- NiAl(110)/V2Se9(110) interface: r²SCAN+rVV10 with HSE06 band edges (remark: this method failed a lab check: a barrier's change between two metals on one substrate) n-type barrier height 0.74 eV, p-type barrier height 0.79 eV
- Al3Sc(111) bonded to LaAlO3(10−10): r²SCAN+rVV10 with HSE06 band edges n-type barrier height 1.22 eV